Computed values

| formula | space group | system | theory | remark | result |
|---|---|---|---|---|---|
| Zn-doped Σ9 (221)[11̄0] symmetric tilt grain boundary in fcc Rh | - | occupying Rh lattice sites, 1.15 solutes per nm² | r2SCAN | - | closest Zn-Rh approach 2.64 angstrom; Bader charge on the zinc solute 0.48 e; extra boundary-normal displacement of the grains compared with the clean boundary (positive = expansion) 0.00 angstrom |
| h-BN | P6₃/mmc | O_N-Si_B associate, at the measured lattice, charge -1, spin 1/2, about C1 symmetry, nucleus: B with 3 N at 1.42 to 1.46 Å, 2.58 Å from the atom with the most spin | HSE06 | this charge is never the stable one; in a test radical the isotropic part was over 25% off the all-electron value | a_iso(¹¹B) 7.19 MHz; A_dip(¹¹B) (A∥ = A_iso + 2A_dip) 0.71 MHz |
| the reaction PtF6(g) + 3 chd(g) → Pt(s) + 3 C6H6(g) + 6 HF(g) | - | chd: 1,3-cyclohexadiene | r2SCAN+rVV10//rev-vdW-DF2 | this method missed its lab check, putting depositions too far uphill | ZPE-uncorrected reaction energy (electronic energies only) -9.17 eV; reaction free energy ΔG(T = 200 °C, p_i = 1 bar for each gas) -12.50 eV; reaction free energy ΔG(T = 300 °C, p_i = 1 bar for each gas) -13.15 eV; reaction free energy ΔG(T = 400 °C, p_i = 1 bar for each gas) -13.81 eV |
| hydrogen-passivated Si₀.₅Ge₀.₅(100)-2×1 surface with a single H bonded to every dimer atom | - | etch step H2O2(g) → H2O (near the surface, with no covalent bond to it) + O (on the site's neighbour Ge and a further Ge), with the surface's Ge-Ge parted (the first reaction of H2O2 near the Si-Ge back bond of (*Ge)(*GeH)(*Si)SiH), near the site: one Ge that starts bonded to Si at 2.40, Ge at 2.43, Ge at 2.45 and Ge at 2.45 Å, 1.22 nm² cell | r2SCAN+rVV10 | a structure isn't fully relaxed; one random arrangement of the alloy | change in outward dipole moment per cell from the initial surface to the adsorbed products -0.37 e Å |
| o-HfO₂ | Pca2₁ | Si_Hf defect, μ_tot(q = -1) = 1 μB, μ_tot(q = -2) = 0 μB | r2SCAN | such barriers missed their lab check, and real ones can be far lower | height of the crossing point above the initial-state minimum in the configuration coordinate diagram, electron capture at q = -1 0.05 eV; Marcus electron-capture barrier, q = -1 0.06 eV; height of the crossing point above the initial-state minimum in the configuration coordinate diagram, hole capture at q = -2 1.91 eV; hole capture barrier from Marcus theory (initial charge state -2) 2.44 eV |
| otherwise H-covered diamond(111) | - | reaction Br* + H* → HBr(g) (recombinative desorption) at two neighbouring top atoms (C-Br and C-H), simulation box cross-sectional area: 0.88 nm2 | RPBE//r2SCAN+rVV10 | not checked against measurements; a structure isn't fully relaxed | ΔE_rxn (to separated products) 2.91 eV |
| 4H-SiC | - | Mg_Si-P_C associate, 4H polytype, charge 0, spin 1/2, on the quasi-cubic site of C and the quasi-cubic site of Si, about Cs symmetry, nucleus: Mg with 4 C at 2.03 to 2.53 Å and 1 P at 2.34 Å, part of the defect, 2.13 Å from the atom with the most spin | r2SCAN on HSE06 geometries | the isotropic part lacks core polarization | ²⁵Mg Fermi contact term a_iso 2.04 MHz; b(²⁵Mg) = (A∥ − a)/2 -3.02 MHz |
| clean (110) surface of molybdenum | - | band of the symmetric C-H stretch of CH3 bonded to three Mo (one mode per cell) at the reacting site after the step AlMe2(OiPr) → AlMe(OiPr)* + Me*, computational cell 1.1 nm² in area | PBEsol | the product may have lower forms | mean bond length ⟨r⟩ of the stretching bonds 1.137 angstrom |
| amorphous ternary oxide containing gallium and zinc in a mole ratio of 1 to 5 | - | O atom (bonded to 4 Zn at 1.95 to 1.99 Å), defect-free, melt-quenched sample 4 | LAK on r2SCAN geometries | such values missed their lab check; a learned potential made the glass | ¹⁷O QCC (C_Q) 1.22 MHz |
| wurtzite GaN | P6₃mc | Mn_Ga-Beᵢ associate, charge +2, Cs symmetry, local vibrational mode: the 3rd highest of 7, mostly of atoms other than the defect's Be, in a phonon gap | HSE06 at r2SCAN's lattice | its lab check passed, but had no case like this | wave number within the harmonic approximation 512 1/cm |
| interstitial N₂ molecule in a-GaZnO with Ga:Zn = 1:1 | - | averaged over sites adjacent to voids, E_F at the CBM, relative to N₂ gas | HSE06 (relaxed in HSE06) | a learned potential made the glass; not checked against measurements; without dispersion | E_form, charge state 0 1.21 eV |
| zircon (ZrSiO₄) | - | Al_Si-V_O associate, ground-state configuration in each charge state | HSE06 | not checked against measurements | formation energy relative to the unstrained crystal at -1.5% hydrostatic volume strain, charge +1, Fermi energy at the valence band edge 66 meV; formation energy relative to the unstrained crystal at +1.5% hydrostatic volume strain, charge +1, Fermi energy at the valence band edge -77 meV; formation energy at -2% (001) biaxial strain relative to the unstrained crystal, charge state +1, Fermi level at the valence band maximum 60 meV; formation energy at +2% (001) biaxial strain relative to the unstrained crystal, charge state +1, Fermi level at the valence band maximum -88 meV; ΔE_form (-1% strain, uniaxial stress ∥ [100], q = +1, E_F at VBM, most stable orientation) -55 meV; ΔE_form (+1% strain, uniaxial stress ∥ [100], q = +1, E_F at VBM, most stable orientation) -99 meV |
| dried a-SiO₂ with strained, exposed Si atoms and 1.4 free OH groups per nm² | - | C atom (in C6H16HfN2; bonded to 3 H and N; C-N 1.44 Å) of reacted Hf(NEtMe)4 (split into C6H16HfN2 (on O and Si) and 2 × C3H8N (on Si)), coverage = 0.69/nm2 | HSE06 ΔSCF on r2SCAN+rVV10 geometries | not checked against measurements; one small patch, and a learned potential made the glass; the surface is metastable, as it has a lower form; other products may be lower | core-level C 1s binding-energy shift relative to C bonded to 3 H and N in gaseous Hf(NEtMe)4, a mean over 4 such atoms 0.50 eV |
| reaction Cu(P(CH3)3)(acac)* → Cu(P(CH3)3)* + acac* on Al-terminated θ-CuAl2(001) precovered with 2.7 CH3CH(CH2)CH3 per nm² | - | 1.83 nm² cell, acac: acetylacetonate | RPBE//rev-vdW-DF2 | the layer rearranges into a higher form than its reference, and a lower one may exist; the search may have missed a lower arrangement of the layer; no saddle, as the path falls straight to the products; the top lies below the separated reactants or products | barrier along the proposed path, relative to the gas-phase reactant -0.19 eV |
| H interstitial in amorphous In-Hf-Zn-O (In:Hf:Zn = 3:1:2) | - | site-averaged | DD-PBE0 + transition-state theory with r2SCAN prefactors | a learned potential made the glass; not checked against measurements; in r2SCAN it would probably ionise first at some sites | log10 of the hop rate (s⁻¹) for the lowest-barrier H jump between metal atoms, charge state -1, 100 °C 0.4; log10 of the hop rate (s⁻¹) for the lowest-barrier H jump between metal atoms, charge state -1, 250 °C 4.0; log10 of the hop rate (s⁻¹) for the lowest-barrier H jump between metal atoms, charge state -1, 400 °C 6.0 |
| gaseous LaF2 | - | name: lanthanum difluoride | binary-encounter-Bethe (BEB) theory on G0W0 levels//ωB97X-D3(BJ) | not checked against measurements | electron-impact total ionization cross section (TICS) at 8 eV 0.968 Å²; electron-impact total ionization cross section (TICS) at 10 eV 1.69 Å²; electron-impact total ionization cross section (TICS) at 12 eV 2.21 Å²; electron-impact total ionization cross section (TICS) at 15 eV 2.99 Å²; electron-impact total ionization cross section (TICS) at 20 eV 4.43 Å²; electron-impact total ionization cross section (TICS) at 30 eV 6.20 Å² |
| Ta at the coincidence interface of Mo(110) with two sheets of graphene | - | one solute atom per 1.12 nm², matched at 16:22 surface cells, rotated by 6.2°, graphene strained by -0.1% and -2.6% | RPBE+D4 | the same calculation in r2SCAN missed its lab check; an idealized interface, with no sites tried inside the graphene; its dispersion energy is unsure; its electronic state is unsure | per-solute change in Griffith work of fracture with the solute retained on the graphene surface (Rice-Wang theory, negative if embrittling) 7.15 eV |
| reaction Ti(N(CH3)2)2Cl2* → Ti(N(CH3)2)2Cl* + Cl* on Si-terminated C54-TiSi2(111) precovered with 13.9 H per nm² | - | slab area 1.36 × 10⁻¹⁴ cm² per cell | optB88-vdW//rev-vdW-DF2 | the same calculation in rev-vdW-DF2 missed its lab check on clean surfaces' barriers; the surface itself rearranges; may include a further rebuilding of the surface | forward barrier E_a,fwd, referenced to the adsorbed reactant 0.98 eV |
| amorphous Ga-Zn oxide (Ga:Zn = 1:2) | - | Ga atom (neighbours O at 1.86, 1.88 and 1.95 Å; nearest metal Zn at 2.93 Å; 1.71 Å from the defect) with the most spin in its sphere at an O vacancy with one H 2.1 Å away (charge 0; as H on metal; the missing O was bonded to 1 Ga and 3 Zn; the metals nearest to the vacant site are Ga at 1.7 Å, Zn at 2.1 Å, Zn at 2.4 Å, Zn at 2.4 Å and Zn at 3.3 Å) | LAK on r2SCAN geometries | not checked against measurements; a learned potential made the glass; it may ionize in a larger cell; the isotropic part lacks core polarization; this form is never the stable one in HSE06 | ⁶⁹Ga Fermi-contact hyperfine constant 2978 MHz; principal hyperfine parameter A_ii(⁶⁹Ga), smallest by absolute value 2910 MHz; ⁶⁹Ga HFC tensor principal value of intermediate magnitude 2913 MHz; ⁶⁹Ga hyperfine tensor eigenvalue of greatest magnitude 3110 MHz |
| ScAl | Pm3̄m | Mg diffusing by the vacancy mechanism, Sc-site substitutional–vacancy pair, vacancy also on the Sc site | r2SCAN | not checked against measurements | solute–vacancy binding energy (positive = attractive) 0.06 eV |
| S-doped 4H-SiC (P6₃mc, 1.3×10²¹ cm⁻³, 2.78% of C sites substituted) | - | periodic array of neutral dopants, hexagonal site beside 4 Si, at the undoped r2SCAN lattice, site symmetry m, no SOC | TASK on r2SCAN geometries | not checked against measurements; another form is close in energy, and other methods may prefer it | computed centre of gravity of the impurity band in the band gap above the top of the valence band 2.20 eV; computed in-gap impurity band minimum (energy above the VBM) 1.93 eV; computed E_top − E_VBM for the impurity band in the gap 2.45 eV; occupancy of the in-gap impurity band 100 %; in-gap IB weight on S 3 %; total projected weight of the in-gap impurity states on S's neighbors 24 % |
| Si₂Cl₆* → 2 SiCl₃* over Cl-covered, Si-terminated NiSi₂(111) at an Cl density of 7.8 nm⁻² | - | slab area 1.15 × 10⁻¹⁴ cm² per cell | rev-vdW-DF2 | this method missed its lab check on clean surfaces' barriers; only an estimate, as no saddle converged; the clean surface's value is doubtful; it binds differently on the clean surface | change in transition-state energy from the clean surface, with both energies relative to the gas 2.11 eV |
| TaN | Fm3̄m | unsupported (100) film with a thickness of 1.1 nm, made, 5-layer slab | r2SCAN | - | density of states at the Fermi level 0.498 states/(eV atom) |
| monoclinic Hf₀.₂₅Zr₀.₇₅O₂, space group P21/c, doped with gallium (6.25% of cation sites) and containing 1.56% compensating oxygen vacancies | - | zero external stress, random alloy modelled by one Zr₂₃Hf₇Ga₂O₆₃ SQS | r2SCAN+rVV10 | - | lattice parameter β of the monoclinic cell 99.1 degrees; unit-cell volume per cation site 34.73 Å3 |